Calculated properties

| formula | symmetry | case | method | average lattice constant a (per host unit cell) [Å] |
|---|---|---|---|---|
| tungsten | Im-3m | ordered alloy with rhodium at a site fraction x = 1/16 on the tungsten sublattice, W15Rh (Pm-3m), neutral cell | r2SCAN | 3.160 |
| germanium | Fd-3m | ordered alloy with tin at a site fraction x = 1/16 on the germanium sublattice, Ge15Sn (R3m), uncharged cell | RPBE | 5.880 |